DFT results

HSE06 run on ZnTe (F-43m), S substituting for Te, 6.25% S finished: a-axis length = 6.099 Å, mean distance between the dopant and its 4 nearest neighbours = 2.413 Å, relative change in volume per atom = -2.252 %